Calculated properties

CuAg (space group Pmma) / hybrid DFT (HSE06) (remark: doubtful) / Fermi-surface average of vF 12.85 10⁵ m/s
AgAuAl2O4 (space group C2) / r2SCAN+D3(BJ) / formation energy per atom -1.9 eV per atom
Mn2SiSe4 (space group I-42m, tetragonal) / DFT (LDA) / mean atomic volume 23 Å^3/atom
PbCd2SSe2 (space group Imm2) / hybrid DFT (HSE06) / mass density 5.531 g/cm³ / mean NN distance 2.667 Å / unit cell dimension a 4.364 Å / lattice constant b 4.460 Å / lattice parameter c 19.19 Å / mean Pb-site bond distance (CN = 4) 2.893 Å
MgTi3Ni4 (space group R-3m, rhombohedral) / DFT (r2SCAN) / formation energy per atom -0.3 eV per atom
W6S3O (space group Amm2) / rev-vdW-DF2 / calculated electronic band gap 0.0 eV
MgHgGe2P4 (space group I-4, tetragonal) / DFT-PBEsol / calculated minimum direct band gap 0.967 eV
Nb6NiBi2 (space group P-62m) / r2SCAN+rVV10 / density of states within about 0.2 eV of the Fermi energy 0.856 states/eV per atom